Simulation summary

We ran r²SCAN on Ga5Sb3Se3 [Pmm2] and found that its density is 5.105 g/cm³, its mean distance to the nearest neighbour is 2.477 Å, its lattice constant a is 4.162 Å, its lattice constant b is 12.41 Å, its lattice constant c is 5.986 Å and its mean distance from the Sb site to its 4 nearest neighbours is 2.627 Å. We ran optB88-vdW on Mg2CdTe3 [Cmc21] and found that its energy of formation is -0.77 eV/atom. When rhombohedral Al2Ga5PAs6 [R3m, rhombohedral] is calculated with HISS+SOC (remark: doubtful), the mean electron mass is 0.21 m_e. When CrB-type GaSc is calculated with GGA-PBEsol (remark: doubtful: two programs disagree under PBEsol), the density of states within about 0.2 eV of the Fermi level is 0.861 states/eV per atom, the Drude plasma energy (mean over directions) is 3.703 eV and the resistivity times mean free path, ρλ (mean over directions) is 12.76 10⁻¹⁶ Ω m². We ran GGA-PBEsol on AuSbSn [F-43m] and found that its bulk modulus is 79 GPa. When RhAsSe [P213] (-1.5% biaxial strain in the (111) plane) is calculated with PET-OMAD-S (machine-learned potential), the energy relative to the unstrained cell is 5.782 meV/atom and the mean in-plane stress, positive in tension is -3.672 GPa. We ran PET-OMat-S (machine-learned potential) on orthorhombic Sn2CuAu2Co [Immm, orthorhombic] (remark: not the ground state) and found that its shear modulus (Hill average) is 30.34 GPa, its Young's modulus (Hill average) is 82.30 GPa, its Poisson's ratio (Hill average) is 0.356, its longitudinal speed of sound in a polycrystal is 3.440 km/s, its transverse speed of sound in a polycrystal is 1.625 km/s and its elastic Debye temperature is 207.2 K. When triclinic SnCdNa2Se3S [P1, triclinic] is calculated with HSE06, the computed band gap is 2.48 eV.